First-principles data

- reaction BF* + H* → HF* + B* on Ir(211): harmonic transition-state theory on optB88-vdW//rev-vdW-DF2 (remark: the same calculation in rev-vdW-DF2 missed its lab check on barriers) log10 k_fwd (s⁻¹ per site, unit coverages) at 200 °C -8.3, log10 k_fwd (s⁻¹ per site, unit coverages) at 300 °C -4.5, log10 k_fwd (s⁻¹ per site, unit coverages) at 400 °C -1.8, log₁₀(k_−1/s⁻¹), reverse step, per site with θ = 1 for each reacting adsorbate, T = 300 °C 10.8
- amorphous SiO2 with 4.1 OH per nm², band of the O-H stretch of hydrogen-bonded OH bonded to Si (the higher in wavenumber of 2 such; one mode per cell) at the reacting site before the step O-H* + SiMe2(NMe2)2 → O-SiMe(NMe2)2* + CH4, 1.5 nm² cell: r²SCAN+rVV10 (remark: such values missed their lab check in r2SCAN+rVV10; one small patch, and a learned potential made the glass) vibrational frequency in the harmonic approximation 3604 cm^-1, harmonic vibrational frequency upon H-to-D isotopic substitution 2624 cm^-1
- W(CH₃)* + H* → W* + CH₄* on tetragonal WSi₂ (112), Si-terminated surface: harmonic transition-state theory on r²SCAN+rVV10//rev-vdW-DF2 (remark: the same calculation in rev-vdW-DF2 missed its lab check on barriers; probably too high; only an estimate, as no saddle converged) log10 k_fwd (s⁻¹ per site, unit coverages) at 200 °C -0.3, log10 k_fwd (s⁻¹ per site, unit coverages) at 300 °C 2.1, log10 k_fwd (s⁻¹ per site, unit coverages) at 400 °C 3.9, log₁₀(k_−1/s⁻¹), reverse step, per site with θ = 1 for each reacting adsorbate, T = 300 °C 10.7
- initially clean Pt(110) after adsorption of 6.9 Cl atoms per nm², reaction 1/2 Cl2(g) → Cl(surface), 0.87 nm² slab cell: rev-vdW-DF2//r²SCAN+rVV10 (remark: r2SCAN+rVV10 missed its lab check; its electronic state is in doubt; r2SCAN+rVV10's magnetism here may be an artefact) coverage-averaged reaction energy, 0 → this coverage -1.75 eV, mean reaction energy between 4.6 nm⁻² and this coverage -1.27 eV
- monoclinic HfO₂, Mo interstitial, spin magnetic moments of 1 and 2 μB in charge states +5 and +4, respectively: HISS (remark: the spin is unsure; an unsure charge correction) offset ΔQ of the potential energy curve minima for charge states +5 and +4 1.93 amu^½ Å, largest single-atom relaxation between charge states +5 and +4 0.10 Å
- Si substituting for Cu at the Σ5 (310)[001] symmetric tilt grain boundary in θ-CuAl2, one solute atom per 0.91 nm²: DFT-PBEsol (remark: not checked against measurements) Δ(2γ_int) per solute atom in the Rice-Wang model, solute at its most stable site on either fracture surface (negative = embrittling) -0.86 eV
- free pair of neutral manganese and krypton atoms, lowest potential curve found, separated-atom asymptote set to zero: scalar-relativistic CCSD(T) (remark: not checked against measurements) pair interaction energy at an interatomic distance of 0.35 Å 4192.0 eV, pair interaction energy at an interatomic distance of 0.4 Å 2856.2 eV, pair interaction energy at an interatomic distance of 0.45 Å 2019.0 eV, pair interaction energy at an interatomic distance of 0.5 Å 1478.6 eV, pair interaction energy at an interatomic distance of 0.6 Å 846.2 eV, pair interaction energy at an interatomic distance of 0.7 Å 505.0 eV
- La,Gd-codoped polar orthorhombic (Pca2_1) HfO₂ with La on 3.12% and Gd on 3.12% of the cation sites and compensating vacancies on 1.56% of the O sites, zero stress, single Hf₃₀LaGdO₆₃ SQS, homogeneous polarization switching via Pbcm, O ions crossing the cation planes: r²SCAN+rVV10 (remark: this method missed its lab check; real films switch at far lower fields) ideal coercive field from the steepest point of the switching energy profile, forward 17.8 MV/cm, intrinsic coercive field from max. dE/dP along the path, backward switching 18.0 MV/cm
- Si dangling bond (backed by two N and one O) with added Cl near the interface of SiO2 on Si3N4, a-Si₃N₄ side of interface 2, d = 0.7 Å: HISS (remark: one site in one model; its depth differs with its charge; the site was built around H, so may be tight; a lower structure may be missing; not checked against measurements) E_b(Cl) at E_F = E_V of a-Si₃N₄ (vs. free Cl atom, E_b > 0 means bound) 1.73 eV
- clean Pt(111) compared with amorphous HfO₂ with an OH density of 6.7 nm⁻², initial uptake of tetrakis(dimethylamido)hafnium after the inhibitor (dimethylamino)trimethylsilane (100 Pa; a full layer wherever it stays), precursor gas at 10 Pa: transition-state theory on optB88-vdW//r²SCAN+rVV10 (no better than guessing on published processes) (remark: r2SCAN+rVV10 missed its lab check on sticking probabilities; first steps on ideal surfaces, not a film's selectivity; one patch of a glass that a learned potential made; the limits are for a further step that takes 1 s or no time; this approach missed its lab check on selectivity; uptake on HfO2 is rough; uptake on Pt(111) is rough) lower bound on the orders of magnitude by which uptake is faster on Pt(111) than on HfO₂ at 150 °C -7.1, lower bound on the orders of magnitude by which uptake is faster on Pt(111) than on HfO₂ at 250 °C -5.5, maximum log10 ratio of uptake rates, Pt(111) over HfO₂, at 150 °C (upper bound) 5.8, maximum log10 ratio of uptake rates, Pt(111) over HfO₂, at 250 °C (upper bound) 4.7
- gaseous bis(tert-butylimido)bis(dimethylamido)tungsten (W(NtBu)2(NMe2)2), C atom (bonded to 3 H and N; one of 4 alike), gas phase, single molecule: HSE06 ΔSCF on r²SCAN+rVV10 geometries (remark: its lab check passed, but lacked some of these elements) vacuum-referenced C 1s core-level binding energy calibrated against one experimental peak 290.88 eV, C 1s CLS relative to C coordinated to 4 H in an isolated CH₄ molecule 0.04 eV
- CH₃NC(CH₃)(O)O adsorbed on the Cu(111) surface: rev-vdW-DF2 (remark: some starts fell apart, so it may be short-lived) shortest N–Cu bond length between adsorbate and surface 2.07 Å, shortest C–Cu bond length between adsorbate and surface 2.33 Å, shortest O–Cu bond length between adsorbate and surface 2.04 Å, d_max(C-N) within the adsorbate 1.50 Å, C–C bond length in the adsorbate 1.52 Å, d_max(C-O) within the adsorbate 1.46 Å
- the transition state of the gas-phase oxidative addition IrCp + H2 → IrH2Cp, triplet path: ωB97X-D3(BJ) imaginary frequency magnitude 74 cm^-1, Hirshfeld partial charge summed over the first reactant's atoms 0.02 e, integrated spin density on the atoms of reactant 1 1.96
- In replacing one Rh atom at a depth of 0.5 Å in Si-terminated RhSi(011) (MnP structure), indexed with b < a < c, In off-site after relaxation: RPBE on rescaled rev-vdW-DF2 geometries (remark: the same calculation in rev-vdW-DF2 missed its lab check on pure metals; reference state: a whole plane shifted sideways, so it may depend on the slab's size) seg. energy (ref. like site at depth 3.3 Å, negative favors this site) -1.30 eV
- reaction Co(Cp)* + H* → Co* + CpH* on Al/Co-terminated CoAl(110): harmonic transition-state theory on r²SCAN+rVV10//rev-vdW-DF2 (remark: the same calculation in rev-vdW-DF2 missed its lab check on barriers; the energy of spin polarization is rev-vdW-DF2's; the program warned about an electronic state; may be too high, as its change with spin is borrowed; the saddle is only one stage's, and another may be higher; the barrier may be too low, as DFT didn't follow the whole path; DFT didn't follow the whole path; the slab's lower magnetic state isn't used) log₁₀(k_−1/s⁻¹), reverse step, per site with θ = 1 for each reacting adsorbate, T = 300 °C 3.0
- C dangling bond with three Si back bonds near the interface of SiO₂ on 4H-SiC{0001} polar faces, 1.0 Å from the SiO₂/4H-SiC(000-1) C-face interface (interface 2), on the 4H-SiC side: hybrid DFT (HSE06) (remark: one site in one model; this method failed its lab check) thermodynamic charge-state transition energy (0/-1) measured from the valence band top of 4H-SiC 1.77 eV
- gaseous PH2(NCO), name: (isocyanato)phosphine: ωB97M-V//ωB97X-D3(BJ) energy change of the cation on relaxation from the neutral geometry -0.60 eV
- polar o-ZrO₂ co-doped on the cation sublattice with In (3.12%) and Ta (3.12%), zero external stress, one special quasi-random Zr₃₀InTaO₆₄ cell, domain-wall-free switching with interchange of the spacer and polar layers: DFT (LDA) (remark: not checked against measurements) energy of the switched state referenced to the as-built state, dopants staying on the same sites -0.5 meV per formula unit, c-axis spontaneous polarization, half the polarization change on switching 56.3 μC cm⁻²
- aqueous [SbF(OH)4]²⁻, distorted square pyramidal, singlet: B3LYP-D4/C-PCM with no outer waters highest harmonic vibrational frequency 3783 cm^-1
- free sheet of graphene, one impact of a neutral 35 eV Ar atom, incident along the normal, aimed at a point 0.1 Å from the middle of the widest gap between the top atoms, on a line that passes 1.32 Å from C at the top and 1.36 Å from C at the top, slab at 0 K: r²SCAN molecular dynamics (remark: one trajectory, not a mean) d_max(Ar) below the top atom of the target (negative above it) -0.54 Å, distance of closest approach between the projectile and any C atom 1.82 Å, largest recoil energy imparted to any one carbon atom of the target 2.92 eV
- Si (Fd-3m), B on Si's site at the intrinsic stacking fault on (111), charge 0, with its carrier, as in a heavily doped crystal: r²SCAN (VASP) (remark: not checked against measurements; may be wrong, to judge by measurements) segregation energy at the site closest to the fault plane (negative = bound) -0.006 eV, E_seg at the most stable site near the fault, negative for binding -0.035 eV
- the reaction CH3CHCHN(CH2)CH2* → CH2CHCHN(CH2)CH2* + H* on Si-terminated NiSi2(111): rev-vdW-DF2 (remark: this method missed its lab check) activation barrier relative to the adsorbed reactant 1.22 eV
- Cu impurity in the Σ5 (001) twist GB of fcc Rh, Γ = 1/0.72 atoms/nm²: DFT (r2SCAN) (remark: this method missed its lab check) energy change on moving the solute from a substitutional site in bulk Rh to the most stable segregation site -0.21 eV
- zincite (ZnO), N-on-O substitution, charge -1, C3v symmetry, local vibrational mode: the highest of 3, 2-fold degenerate: DFT (r2SCAN) (remark: its lab check passed, but had no case like this) Δω_harm (¹⁴N → ¹⁵N at the defect N) -18.0 cm^-1